First-principles data

formula, symmetry, system, theory, remark, result
Fe4GeC12O12S4, No. 2, -, r²SCAN+rVV10, -, D_calc 2.37 g/cm³; decomposition energy ΔEd (compound minus competing phases) 307 meV atom⁻¹; crystal binding energy relative to isolated atoms 5.61 eV/atom
Al2BiS4, No. 126, -, r2SCAN, -, bulk modulus 25 GPa
ordered Sc0.25Al0.75N, No. 8, Mg at an interstitial site (Mg_{i}), r2SCAN, with the framework broken, binding energy (BE) of one additional Mg atom -5.19 eV
V4GaGeC2, P-6m2, -, r2SCAN, -, bulk modulus 195 GPa
VSrKO4, No. 19, -, r2SCAN, -, depth of the hole polaron level 1.81 eV; self-trapping energy EST of a hole 0.52 eV; depth of the self-trapped hole level on O 1.81 eV
InMg2CuSe4, No. 31, -, HSE06, -, magnetization M 0.0 Bohr magnetons per atom
Ti8O9, No. 12, no spin, r2SCAN, -, mean atomic volume 10 Å³/atom
V5B6(111) surface, No. 65, -, r²SCAN+rVV10, -, surface energy per unit area 3.6 J/m2